Calculated properties

At the DFT (r2SCAN) level, Rh₂NiCu [#8] shows a DOS near E_F (about ±0.2 eV) of 1.344 states/eV per atom and an average Fermi velocity of 2.173 10⁵ m/s.
At the DFT (PBEsol) level, Ba2Si3 [Imm2] shows a DOS near E_F (about ±0.2 eV) of 0.611 states/eV per atom.
According to optB88-vdW, Ta3W3N4 [P4mm] (+2.25% uniaxial strain along [001], other dimensions held) has a DOS near E_F (about ±0.2 eV) of 0.284 states/eV per atom, a strain energy of 8.690 meV per atom and a uniaxial stress (tension positive) of 10.27 GPa.
At the DFT (PBE) level, Sr₂RuSnO₆ [#123] shows a DOS near E_F (about ±0.2 eV) of 0.481 states/eV per atom.
At the DFT (PBEsol) level, Ti3Co3Ge2Si [P-6] (+3.6% uniaxial strain along [1-100]) shows a DOS near E_F (about ±0.2 eV) of 0.858 states/eV per atom, a strain energy of 11.04 meV per atom and a uniaxial stress (tension positive) of 7.212 GPa.
At the PBE+D3 level, HgBa2CuO4 [P4/mmm] (+1.5% uniaxial strain along [100]) shows a DOS near E_F (about ±0.2 eV) of 0.094 states/eV per atom, a strain energy of 1.432 meV per atom and a uniaxial stress (tension positive) of 1.591 GPa.
At the DFT (r2SCAN) level, VSnS₃Se [#156] (sheared by +1.2% between the [112̄0] and [11̄00] axes) shows a DOS near E_F (about ±0.2 eV) of 0.231 states/eV per atom, a spin polarisation near the Fermi level of 85.52 % and a maximum site-projected spin moment of 1.341 μB.
According to DFT (PBEsol), CsCl-type ScAl (under biaxial strain of -1.5% in the (001) plane, other dimensions fixed) has a DOS near E_F (about ±0.2 eV) of 0.389 states/eV per atom, an average Fermi velocity of 4.483 10⁵ m/s, a strain energy of 4.678 meV per atom and an average in-plane stress (tensile positive) of -2.788 GPa.
At the WC level, delta-AuSn (-2% strain applied along the [112̄0] axis) shows a DOS near E_F (about ±0.2 eV) of 0.324 states/eV per atom and an average Fermi velocity of 11.53 10⁵ m/s.
According to MS2, HfZrCN [P2/m] (-0.5% uniaxial strain along [001]) has a DOS near E_F (about ±0.2 eV) of 0.242 states/eV per atom.
At the DFT (PBE) level, Fe7Ni [Cmmm] shows a DOS near E_F (about ±0.2 eV) of 1.098 states/eV per atom, a spin polarisation near the Fermi level of -16.63 % and a maximum site-projected spin moment of 2.476 μB.
At the DFT (PBEsol) level, SnSi₂Ge₃ [#156] ((0001) plane strained biaxially by -0.5%) shows a DOS near E_F (about ±0.2 eV) of 0.074 states/eV per atom, a strain energy of 0.689 meV per atom and an average in-plane stress (tensile positive) of -0.784 GPa.
According to TPSS, LiCaPb2 [F-43m] has a DOS near E_F (about ±0.2 eV) of 0.437 states/eV per atom and an average Fermi velocity of 6.171 10⁵ m/s.
According to PBE+rVV10L, ruthenium diselenide (RuSe₂) [#194] has a DOS near E_F (about ±0.2 eV) of 1.009 states/eV per atom and a relative energy (pyrite phase = 0) of 323.1 meV per atom.
At the DFT (PBE) level, MnRuAs [P-62m] (+3% biaxial strain in the (0001) plane) shows a DOS near E_F (about ±0.2 eV) of 0.581 states/eV per atom, a spin polarisation near the Fermi level of -71.11 % and a maximum site-projected spin moment of 3.558 μB.
At the r2SCAN+rVV10 level, Sn₄PbGe₃ [#6] shows a DOS near E_F (about ±0.2 eV) of 0.073 states/eV per atom.
According to AM05, Hf₂WMoN₄ [#12] has a DOS near E_F (about ±0.2 eV) of 0.250 states/eV per atom.
At the r2SCAN+SOC level, tungsten mononitride (WN) [#186] shows a DOS near E_F (about ±0.2 eV) of 0.657 states/eV per atom and an average Fermi velocity of 3.845 10⁵ m/s.
At the DFT (r2SCAN) level, ZrNbCSi [R3m] shows a DOS near E_F (about ±0.2 eV) of 0.716 states/eV per atom and an average Fermi velocity of 3.212 10⁵ m/s.
According to DFT (PBE), In₄BP₃Sb₂ [#160] has a DOS near E_F (about ±0.2 eV) of 0.158 states/eV per atom.
At the WC level, Ru₃Ni [#187] ((0001) plane strained biaxially by +2%) shows a DOS near E_F (about ±0.2 eV) of 1.000 states/eV per atom, an average Fermi velocity of 4.040 10⁵ m/s, a strain energy of 19.33 meV per atom and an average in-plane stress (tensile positive) of 11.46 GPa.
According to WC, Ti₃Co₃GeSi₂ [#189] has a DOS near E_F (about ±0.2 eV) of 0.737 states/eV per atom.
At the DFT (PBE) level, HfZrTa2Si4 [Pmmm] shows a DOS near E_F (about ±0.2 eV) of 0.443 states/eV per atom.
According to DFT (r2SCAN), tantalum hemihydride (Ta₂H) [#12] has a DOS near E_F (about ±0.2 eV) of 0.499 states/eV per atom and an average Fermi velocity of 5.649 10⁵ m/s.